[optB88-vdW//rev-vdW-DF2] reaction Ta(CO)* → Ta* + CO* on N-terminated ε-TaN(10-11) (remark: this method puts whole depositions too far uphill): reaction energy (each species adsorbed separately) = 1.05 eV